First-principles data

Crystal, Space group, Case, Method, Remark, Distance between the Li-F neighbours that the load stretches most (at 47.5% tensile strain) [Å], Distance between the Li-F neighbours that the load stretches most (at 50% tensile strain) [Å], Distance between the Li-F neighbours that the load stretches most (at 52.5% tensile strain) [Å], Distance between the Li-F neighbours that the load stretches most (at 55% tensile strain) [Å], Distance between the Li-F neighbours that the load stretches most (at 57.5% tensile strain) [Å]
lithium fluoride (LiF), #225, "stretched along [111], otherwise unconstrained", r2SCAN meta-GGA, past the first instability in r2SCAN, 2.398, 2.427, 2.455, 2.483, 2.515